Computed values

amorphous InGaZnO4 with a surface OH density of 6.9 nm⁻², band of the O-H stretch of hydrogen-bonded OH bonded to Si (one mode per cell) at the reacting site after the step O-Si(SiCl3)Cl2* + H2O → O-Si(SiCl3)Cl(OH)* + HCl (earlier: Si2Cl6 binds at O-H and loses Cl as HCl; SiCl3 = trichlorosilyl), 1.2 nm² surface cell
functional: rev-vdW-DF2
remark: such values missed their lab check in r2SCAN+rVV10; one small patch, and a learned potential made the glass; the product may have lower forms
harmonic vibrational wavenumber ν̃: 3002 cm-1

clean (2 × 1) Si(001) surface, band of the Si-H stretch of SiH bonded to three Si (one mode per cell) at the reacting site after the step Ge2H6(g) → Ge2H5* + H* (at neighbouring atoms of two dimers in one row (bare Si and bare Ge)), 2.4 nm² surface cell
functional: rev-vdW-DF2
remark: the product may have lower forms
harmonic vibrational wavenumber ν̃: 2055 cm-1

α-cristobalite SiO2(101) with 4.9 single silanols per nm², band of the rock of CH3 bonded to N (mixed with the antisymmetric N-C stretch of CH3 bonded to N; the 3rd highest in wavenumber of 3 such; 6 modes per cell) at the reacting site after the step Ge-O-H* + Hf(NMe2)4 → Ge-O-Hf(NMe2)3* + HNMe2 (earlier: GeCl4 binds at O-H and loses Cl as HCl, then H2O replaces the grafted group's Cl with OH, releasing HCl (three times)), 1.6 nm² cell
functional: rev-vdW-DF2
remark: such values missed their lab check in r2SCAN+rVV10; the product may have lower forms
intensity-weighted average harmonic wavenumber: 1046 cm-1

clean Ge(100)-p(2×2) with buckled dimers, band of the rock of CH3 bonded to N (mixed with the antisymmetric deformation of CH3 bonded to N; the highest in wavenumber of 3 such; 4 modes per cell) at the reacting site after the step Hf(NMe2)4 → Hf(NMe2)3* + NMe2*, 1.3 nm² surface cell
functional: DFT (PBEsol)
remark: another conformer than in r2SCAN+rVV10; the product may have lower forms
intensity-weighted average harmonic wavenumber: 1229 cm-1

alpha-aluminum oxide, C incorporated on the O sublattice next to C incorporated on the Al sublattice (C_O–C_Al), charge 0, C1 symmetry, local vibrational mode: the 3rd highest of 3
functional: PBEsol at r²SCAN's lattice
remark: its lab check passed, but had no case like this
ω_harm: 958 cm-1

zinc-blende SiGe in F-43m, B on Si's site next to Sb on Si's site, an ordered alloy, charge 0, Cs symmetry, local vibrational mode: the 3rd highest of 3
functional: PBEsol at r²SCAN's lattice
harmonic frequency calculated in the 64-atom host supercell with one k-point: 524 cm-1

aminated monoclinic HfO2(001), with 3.8 bridging NH2 and 3.8 bridging OH per nm², band of the Hf-N stretch of NH bonded to two Hf and Mo (mixed with the antisymmetric Hf-O stretch of OH bonded to two Hf; bend of OH bonded to two Hf and Mo; one mode per cell) at the reacting site after the step N-H* + MoO2Cl2 → N-MoO2Cl* + HCl, 1.1 nm² cell
functional: DFT (PBEsol)
remark: such values missed their lab check in r2SCAN+rVV10; the product may have lower forms; less sure, as it couples to atoms that were held
harmonic vibrational wavenumber ν̃: 600 cm-1

β-Si3N4(0001) covered with NH2 (6.0 nm⁻²) and NH (6.0 nm⁻²), loss peak (mostly the antisymmetric C-H stretch of CH3 bonded to N; the lower in wavenumber of 2 such) in the infrared difference spectrum (after less before, reacting groups only, field normal to the surface, 20 cm-1 line width) of the step N-Hf(NH2)(NMe2)2* + NH3 → N-Hf(NH2)2(NMe2)* + HNMe2 (earlier: Hf(NMe2)4 binds at N-H and loses NMe2 as HNMe2, then NH3 replaces the grafted group's NMe2 with NH2, releasing HNMe2), 1.5 nm² surface cell
functional: r²SCAN+rVV10
remark: such values missed their lab check in r2SCAN+rVV10; the product may have lower forms
harmonic vibrational wavenumber ν̃: 2926 cm-1

bare (110)-oriented Mo, band of the Al-C stretch of CH3 bonded to Al and Mo (mixed with the Mo-C stretch of CH3 bonded to Al and Mo; one mode per cell) at the reacting site after the step AlMe3 → AlMe2* + Me*, 1.1 nm² surface cell
functional: DFT (PBEsol)
remark: such values missed their lab check in r2SCAN+rVV10; the product may have lower forms
harmonic vibrational wavenumber ν̃: 454 cm-1

copper(I) oxide in Pn-3m, H interstitial next to Cl incorporated on the O sublattice (H_i–Cl_O), charge 0, C1 symmetry, local vibrational mode: the 3rd highest of 3
functional: DFT (r2SCAN)
remark: the structure may be metastable in r2SCAN; may depend on the cell's size and k-points
ω_harm: 947 cm-1

B3 aluminum arsenide, Al vacancy next to O incorporated on the As sublattice (V_Al–O_As), charge 0, C3v symmetry, local vibrational mode: the 3rd highest of 5, mostly of atoms other than the defect's O, 2-fold degenerate, in a phonon gap
functional: HSE06 at r²SCAN's lattice
remark: its lab check passed, but had no case like this; the ground state's spin is unsure
harmonic frequency calculated in the 64-atom host supercell with one k-point: 315 cm-1

AlN(10-10) with NH2 and H coadsorbed one per site on all first-layer Al and N atoms respectively, band of the N-H stretch of hydrogen-bonded NH bonded to three Al (one mode per cell) at the reacting site before the step N-H* + N-Hf(NH2)3* → (N)2Hf(NH2)2* + NH3 (earlier: HfCl4 binds at N-H and loses Cl as HCl, then NH3 replaces the grafted group's Cl with NH2, releasing HCl (three times)), 0.9 nm² surface cell
functional: DFT (PBEsol)
remark: another conformer than in r2SCAN+rVV10
harmonic vibrational wavenumber ν̃: 2942 cm-1